Y2PdSi (Amm2) | PET-OMAD-S (machine-learned potential) | shear modulus (Hill average) 37.95 GPa | Young's modulus (Hill average) 98.92 GPa | Poisson's ratio (Hill average) 0.303 | longitudinal speed of sound in a polycrystal 4.759 km/s | transverse speed of sound in a polycrystal 2.528 km/s | elastic Debye temperature 300.9 K
Li3SbSe3S (Cm) | GGA-PBEsol | shear modulus (Hill average) 9.66 GPa | Young's modulus (Hill average) 25.94 GPa | highest zone-centre vibration of the computed cell 399.3 cm⁻¹ | energy of mixing from Li3SbS4 and Li3SbSe4 in the I-42m structure 0.048 meV/atom | Poisson's ratio (Hill average) 0.342 | longitudinal speed of sound in a polycrystal 3.350 km/s
Ta5Fe (P4/mmm) | PET-OMat-S (machine-learned potential) | shear modulus (Hill average) 51.89 GPa | Young's modulus (Hill average) 142.9 GPa | elastic constant C11 256.9 GPa | elastic constant C12 177.5 GPa | elastic constant C13 152.6 GPa | elastic constant C33 266.3 GPa
SnNi₈Ge (C2/m) | MACE-MPA-0 (machine-learned potential) | shear modulus (Hill average) 45.81 GPa | Young's modulus (Hill average) 123.7 GPa | Poisson's ratio (Hill average) 0.351 | longitudinal speed of sound in a polycrystal 4.912 km/s | transverse speed of sound in a polycrystal 2.356 km/s | elastic Debye temperature 332.9 K
Pd₃AgTa₆ (Amm2) | GGA-PBEsol | shear modulus (Hill average) 72.54 GPa | Young's modulus (Hill average) 195.1 GPa | Poisson's ratio (Hill average) 0.345 | longitudinal speed of sound in a polycrystal 4.491 km/s | transverse speed of sound in a polycrystal 2.187 km/s | elastic Debye temperature 287.0 K
LuHI (R3̄m) | rVV10 | shear modulus (Hill average) 16.10 GPa | Young's modulus (Hill average) 41.87 GPa | elastic constant C11 84.16 GPa | elastic constant C12 36.10 GPa | elastic constant C13 11.58 GPa | elastic constant C33 48.67 GPa
Ag2CdSiTe4 (I-42m) | SevenNet-l3i5 (machine-learned potential) | shear modulus (Hill average) 11.43 GPa | Young's modulus (Hill average) 30.95 GPa | elastic constant C11 46.63 GPa | elastic constant C12 30.62 GPa | elastic constant C13 29.89 GPa | elastic constant C33 43.51 GPa
GaSnCsF₆ (P1) | GGA-PBEsol | shear modulus (Hill average) 10.07 GPa | Young's modulus (Hill average) 25.69 GPa | Poisson's ratio (Hill average) 0.275 | longitudinal speed of sound in a polycrystal 2.722 km/s | transverse speed of sound in a polycrystal 1.516 km/s
AgYS₂ (P3̄m1) | PET-OMAD-S+D3(BJ) (machine-learned potential) | shear modulus (Hill average) 27.00 GPa | Young's modulus (Hill average) 72.73 GPa | elastic constant C11 126.4 GPa | elastic constant C12 56.15 GPa | elastic constant C13 51.45 GPa | elastic constant C33 143.3 GPa
Sc₂CSb (P6₃/mmc) | MACE-MPA-0 (machine-learned potential) | shear modulus (Hill average) 54.89 GPa | Young's modulus (Hill average) 136.9 GPa | elastic constant C11 190.7 GPa | elastic constant C12 71.94 GPa | elastic constant C13 40.45 GPa | elastic constant C33 142.6 GPa
Mn₂BaNAs (I4mm) | SevenNet-0 (machine-learned potential) | shear modulus (Hill average) 25.98 GPa | Young's modulus (Hill average) 70.13 GPa | elastic constant C11 154.4 GPa | elastic constant C12 51.36 GPa | elastic constant C13 47.50 GPa | elastic constant C33 108.8 GPa
NaBiF₄ (sodium bismuth tetrafluoride) (P4/mmm) | SevenNet-l3i5 (machine-learned potential) | shear modulus (Hill average) 26.58 GPa | Young's modulus (Hill average) 69.11 GPa | elastic constant C11 129.0 GPa | elastic constant C12 50.62 GPa | elastic constant C13 24.47 GPa | elastic constant C33 82.80 GPa
V₂NbHfN₄ (P3m1) | SevenNet-l3i5 (machine-learned potential) (remark: doubtful: it relaxed to a cell whose proportions differ from the given one's by over 8%) | shear modulus (Hill average) 59.13 GPa | Young's modulus (Hill average) 166.7 GPa | elastic constant C11 449.6 GPa | elastic constant C12 199.4 GPa | elastic constant C13 226.2 GPa | elastic constant C33 595.9 GPa
TiAg₂BeSe₄ (I4̄) | PET-OMat-S (machine-learned potential) | shear modulus (Hill average) 13.80 GPa | Young's modulus (Hill average) 38.19 GPa | elastic constant C11 69.41 GPa | elastic constant C12 49.50 GPa | elastic constant C13 47.50 GPa | elastic constant C33 66.59 GPa
NbRh2 (P63/mmc) | SevenNet-0 (machine-learned potential) | shear modulus (Hill average) 24.32 GPa | Young's modulus (Hill average) 70.45 GPa | elastic constant C11 290.0 GPa | elastic constant C12 246.4 GPa | elastic constant C13 171.8 GPa | elastic constant C33 296.2 GPa
Mn4BC (I422) | SevenNet-l3i5 (machine-learned potential) | shear modulus (Hill average) 93.68 GPa | Young's modulus (Hill average) 245.7 GPa | elastic constant C11 418.4 GPa | elastic constant C12 222.2 GPa | elastic constant C13 131.1 GPa | elastic constant C33 254.0 GPa